Calculated properties

Q: What does r²SCAN+rVV10 give for NbW3Se8 (space group P-6m2)?
A: The minimum optical phonon frequency ω_min at the Γ point (imaginary modes negative) is 14.74 cm^-1.

Q: What does PET-MAD-S 1.6+D3(BJ) (machine-learned potential) give for Sc5InN6 (space group No. 12)?
A: The minimum optical phonon frequency ω_min at the Γ point (imaginary modes negative) is 139.6 cm^-1.